DFT results

Q: What does HISS give for near-interface V_O, amorphous SiO2 on 1L MoS2 (distance to interface 1 = 2.7 Å, in a-SiO2, Si coordination number 2) (remark: one site in one model; not converged with the cell's size; the same calculation in HSE06 missed its lab check)?
A: The disproportionation energy U_eff for 2 D^q → D^(q+1) + D^(q−1), q = +1 is -0.63 eV.

Task: estimate the HSE06 (relaxed in HSE06) result for an interstitial O2 molecule in amorphous InGaZnO4 (cooled at 270 K/ps) (at a site beside a void where it rests at charge 0 as a triplet O2 molecule, with O bonded to no metal, and O bonded to In at 2.52 Å) (remark: a learned potential made the glass; not checked against measurements, and a related check on crystals missed; one site in one model).
Answer: effective electron correlation energy (U) 0.51 eV

Q: What does HSE give for oxygen interstitial (O_i) in amorphous Ga2O3 (site optimized at q = 0 to a peroxide unit, with Ga neighbors 1.88 and 2.15 Å from one O and 1.98 and 2.08 Å from the other) (remark: a learned potential made the glass; not checked against measurements, and a related check on crystals missed; a single hole may be bound too weakly; one site in one model)?
A: The effective electron correlation energy (U) is -0.63 eV.

Task: estimate the r²SCAN result for a Si vacancy near the interface of pseudomorphic Si0.5Ge0.5 on Si(001) (0.7 Å into the Si from interface 1, at a site bonded to 1 Ge + 3 Si) (remark: one site in one model; a nearby site is lower; a lower state of another sort isn't counted; the same calculation in HSE06 missed its lab check).
Answer: disproportionation energy U_eff for 2 D^q → D^(q+1) + D^(q−1), q = +1 0.10 eV

Q: What does HISS give for the N-for-O substitution in amorphous In-Ga oxide with 3 In to every 1 Ga (first shell of the O site before the defect is introduced: Ga at 1.93 Å, In at 2.14, 2.16 and 2.27 Å) (remark: a learned potential made the glass; not checked against measurements, and a related check on crystals missed; a single hole may be bound too weakly; one site in one model)?
A: The effective electron correlation energy (U) is -0.92 eV.

Q: What does TASK give for H interstitial near the amorphous Al2O3/amorphous SiO2 interface (0.3 Å from interface 2 in a-SiO2, bonded to 1 O for q = +1 and to 1 Al for q = -1) (remark: one site in one model; the H stays a proton, with its electrons on the stack's own atoms; the same calculation in HSE06 missed its lab check)?
A: The disproportionation energy U_eff for 2 D^q → D^(q+1) + D^(q−1), q = 0 is -2.76 eV.

Task: estimate the DD-PBE0 result for an O2_i molecule in a-In-Ga-Zn-O at an In:Ga:Zn atomic ratio of 1:4:1 (void-adjacent site whose q = 0 configuration is triplet O2 with neither O metal-bound) (remark: a learned potential made the glass; not checked against measurements, and a related check on crystals missed; one site in one model).
Answer: effective electron correlation energy (U) -0.03 eV

Task: estimate the HSE result for a C dangling bond back-bonded to three Si atoms near the SiO2/4H-SiC(1-100) interface (Δz = 1.4 Å into 4H-SiC from interface 2) (remark: one site in one model; this method failed its lab check).
Answer: disproportionation energy U_eff for 2 D^q → D^(q+1) + D^(q−1), q = 0 1.91 eV